Calculated properties

Within PBEsol, the (11-20) surface plane of InGaSb2 (indium gallium antimonide) [P3m1] (8.9 Å thick film) is found to have a γ_surf of 0.40 J/m2.
Within SCAN, the (010) surface plane of In2Ga2AlAs5 (indium gallium aluminum arsenide) [Cm] (6.2 Å thick film) (remark: doubtful: it includes the strain energy of another functional's geometry) is found to have a γ_surf of 0.71 J/m2.
The (100) surface of NaBiSSe [Pmn21] (8.4 Å film) was studied in PBEsol (remark: doubtful: it includes the strain energy of another functional's geometry), where its γ_surf equals 0.34 J/m2.
chalcopyrite InCuSe2 (110) [I-42d] (8.2 Å thick film) was studied in PET-OMAD-S (machine-learned potential), where its γ_surf equals 0.37 J/m2.